{"formula": "pseudomorphic Co/Pd(110)", "xc": "PBEsol", "remark": "the same calculation in r2SCAN+rVV10 missed its lab check on wetting; two layers have merged into one denser, buckled layer", "incremental formation energy per atom of layer 3 vs. unstrained bulk metal [eV]": -0.34}
{"formula": "pseudomorphic Rh on Au(110)", "xc": "r2SCAN+rVV10", "remark": "this method missed its lab check on wetting; two layers have merged into one denser, buckled layer", "incremental formation energy per atom of layer 3 vs. unstrained bulk metal [eV]": 0.26}
{"formula": "pseudomorphic Zn on Al(110)", "xc": "r2SCAN+rVV10", "remark": "this method missed its lab check on wetting; two layers have merged into one denser, buckled layer", "incremental formation energy per atom of layer 3 vs. unstrained bulk metal [eV]": -0.06}
{"formula": "pseudomorphic Cu/Pd(110)", "xc": "PBEsol", "remark": "the same calculation in r2SCAN+rVV10 missed its lab check on wetting; two layers have merged into one denser, buckled layer", "incremental formation energy per atom of layer 3 vs. unstrained bulk metal [eV]": -0.10}
{"formula": "coherently strained Au film on bare TiN(100)", "xc": "RPBE", "remark": "the same calculation in r2SCAN+rVV10 missed its lab check on wetting; a layer relaxed to another structure in this method", "incremental formation energy per atom of layer 3 vs. unstrained bulk metal [eV]": 0.03}
{"formula": "pseudomorphic Co/Rh(110)", "xc": "RPBE", "remark": "the same calculation in r2SCAN+rVV10 missed its lab check on wetting; two layers have merged into one denser, buckled layer", "incremental formation energy per atom of layer 3 vs. unstrained bulk metal [eV]": -0.09}
{"formula": "pseudomorphic Cu on Au(110)", "xc": "r2SCAN+rVV10", "remark": "this method missed its lab check on wetting; two layers have merged into one denser, buckled layer", "incremental formation energy per atom of layer 3 vs. unstrained bulk metal [eV]": -0.07}
{"formula": "Zr grown pseudomorphically on clean TiN(111) with Ti termination", "xc": "RPBE", "remark": "the same calculation in r2SCAN+rVV10 missed its lab check on wetting; the slab's magnetism may be an artefact", "incremental formation energy per atom of layer 3 vs. unstrained bulk metal [eV]": 0.12}
{"formula": "coherently strained Pt film on bare ZrN(100)", "xc": "RPBE", "remark": "the same calculation in r2SCAN+rVV10 missed its lab check on wetting", "incremental formation energy per atom of layer 3 vs. unstrained bulk metal [eV]": 0.08}
{"formula": "pseudomorphic Ni/Rh(110)", "xc": "r2SCAN+rVV10", "remark": "this method missed its lab check on wetting; the slab's magnetism may be an artefact; two layers have merged into one denser, buckled layer", "incremental formation energy per atom of layer 3 vs. unstrained bulk metal [eV]": 0.07}
{"formula": "pseudomorphic Re on Ti(0001)", "xc": "RPBE", "remark": "the same calculation in r2SCAN+rVV10 missed its lab check on wetting; the slab's magnetism may be an artefact; a layer relaxed to another structure in this method", "incremental formation energy per atom of layer 3 vs. unstrained bulk metal [eV]": 0.31}
{"formula": "pseudomorphic Ni/Pd(110)", "xc": "rev-vdW-DF2", "remark": "the same calculation in r2SCAN+rVV10 missed its lab check on wetting; two layers have merged into one denser, buckled layer", "incremental formation energy per atom of layer 3 vs. unstrained bulk metal [eV]": -0.16}
{"formula": "pseudomorphic W on single-layer WSe2", "xc": "rev-vdW-DF2", "remark": "the same calculation in r2SCAN+rVV10 missed its lab check on wetting", "incremental formation energy per atom of layer 3 vs. unstrained bulk metal [eV]": 1.51}
{"formula": "pseudomorphic V/Ti(0001)", "xc": "RPBE", "remark": "the same calculation in r2SCAN+rVV10 missed its lab check on wetting; the slab's magnetism may be an artefact", "incremental formation energy per atom of layer 3 vs. unstrained bulk metal [eV]": 0.25}
{"formula": "pseudomorphic Ti/Mg(0001)", "xc": "rev-vdW-DF2", "remark": "the same calculation in r2SCAN+rVV10 missed its lab check on wetting; a layer relaxed to another structure in this method", "incremental formation energy per atom of layer 3 vs. unstrained bulk metal [eV]": 0.28}
{"formula": "pseudomorphic Ru/Ag(110)", "xc": "r2SCAN+rVV10", "remark": "this method missed its lab check on wetting; the program warned about an electronic state; two layers have merged into one denser, buckled layer", "incremental formation energy per atom of layer 3 vs. unstrained bulk metal [eV]": 0.42}
{"formula": "pseudomorphic Ir on Al(110)", "xc": "rev-vdW-DF2", "remark": "the same calculation in r2SCAN+rVV10 missed its lab check on wetting; the first layer mixes with or tears the substrate; a form with a torn or sheared substrate is lower", "incremental formation energy per atom of layer 3 vs. unstrained bulk metal [eV]": -0.21, "energy to add 2 monolayers together from the unstrained bulk metal, per cell with one atom in each [eV]": 0.41}
{"formula": "pseudomorphic W/Au(110)", "xc": "RPBE", "remark": "the same calculation in r2SCAN+rVV10 missed its lab check on wetting", "incremental formation energy per atom of layer 3 vs. unstrained bulk metal [eV]": -0.16}
{"formula": "pseudomorphic Pb/Nb(100)", "xc": "rev-vdW-DF2", "remark": "the same calculation in r2SCAN+rVV10 missed its lab check on wetting; a layer relaxed to another structure in this method", "incremental formation energy per atom of layer 3 vs. unstrained bulk metal [eV]": 0.07}
{"formula": "pseudomorphic Fe on Ti(0001)", "xc": "PBEsol", "remark": "the same calculation in r2SCAN+rVV10 missed its lab check on wetting; the slab's magnetism may be an artefact", "incremental formation energy per atom of layer 3 vs. unstrained bulk metal [eV]": 0.51}
{"formula": "pseudomorphic Mo on bare cubic TaN(100)", "xc": "PBEsol", "remark": "the same calculation in r2SCAN+rVV10 missed its lab check on wetting; a layer relaxed to another structure in this method; includes a change of the substrate itself; a soft, vacancy-free slab, unlike the real crystal; the slab's layers can slide, which moves energies by 0.2 eV", "incremental formation energy per atom of layer 3 vs. unstrained bulk metal [eV]": 0.04}
{"formula": "pseudomorphic Ti on Mo(110)", "xc": "rev-vdW-DF2", "remark": "the same calculation in r2SCAN+rVV10 missed its lab check on wetting; a layer relaxed to another structure in this method", "incremental formation energy per atom of layer 3 vs. unstrained bulk metal [eV]": 0.07}
{"formula": "pseudomorphic Rh on Fe(100)", "xc": "r2SCAN+rVV10", "remark": "this method missed its lab check on wetting; the program warned about an electronic state", "incremental formation energy per atom of layer 3 vs. unstrained bulk metal [eV]": 0.06}
{"formula": "pseudomorphic Pb/Zr(0001)", "xc": "PBEsol", "remark": "the same calculation in r2SCAN+rVV10 missed its lab check on wetting; a layer relaxed to another structure in this method", "incremental formation energy per atom of layer 3 vs. unstrained bulk metal [eV]": 0.09}
{"formula": "pseudomorphic Re on single-layer WSe2", "xc": "PBEsol", "remark": "the same calculation in r2SCAN+rVV10 missed its lab check on wetting", "incremental formation energy per atom of layer 3 vs. unstrained bulk metal [eV]": 1.54}
{"formula": "pseudomorphic Mg on bare cubic TaN(100)", "xc": "rev-vdW-DF2", "remark": "the same calculation in r2SCAN+rVV10 missed its lab check on wetting; a soft, vacancy-free slab, unlike the real crystal; the slab's layers can slide, which moves energies by 0.2 eV", "incremental formation energy per atom of layer 3 vs. unstrained bulk metal [eV]": 0.01}
{"formula": "pseudomorphic Pd on Al(110)", "xc": "rev-vdW-DF2", "remark": "the same calculation in r2SCAN+rVV10 missed its lab check on wetting", "incremental formation energy per atom of layer 3 vs. unstrained bulk metal [eV]": 0.06}
{"formula": "pseudomorphic Rh/Cu(100)", "xc": "rev-vdW-DF2", "remark": "the same calculation in r2SCAN+rVV10 missed its lab check on wetting", "incremental formation energy per atom of layer 3 vs. unstrained bulk metal [eV]": 0.08}
{"formula": "pseudomorphic Fe/Re(0001)", "xc": "PBEsol", "remark": "the same calculation in r2SCAN+rVV10 missed its lab check on wetting", "incremental formation energy per atom of layer 3 vs. unstrained bulk metal [eV]": 0.33}
{"formula": "pseudomorphic V overlayer on clean cubic TaN(100)", "xc": "RPBE", "remark": "the same calculation in r2SCAN+rVV10 missed its lab check on wetting; includes a change of the substrate itself; a soft, vacancy-free slab, unlike the real crystal; the slab's layers can slide, which moves energies by 0.2 eV", "incremental formation energy per atom of layer 3 vs. unstrained bulk metal [eV]": -0.16}
{"formula": "pseudomorphic Ag overlayer on clean cubic TaN(100)", "xc": "rev-vdW-DF2", "remark": "the same calculation in r2SCAN+rVV10 missed its lab check on wetting; a soft, vacancy-free slab, unlike the real crystal; the slab's layers can slide, which moves energies by 0.2 eV", "incremental formation energy per atom of layer 3 vs. unstrained bulk metal [eV]": -0.02}
{"formula": "pseudomorphic Ti overlayer on clean cubic TaN(100)", "xc": "RPBE", "remark": "the same calculation in r2SCAN+rVV10 missed its lab check on wetting; includes a change of the substrate itself; a soft, vacancy-free slab, unlike the real crystal; the slab's layers can slide, which moves energies by 0.2 eV", "incremental formation energy per atom of layer 3 vs. unstrained bulk metal [eV]": 0.15}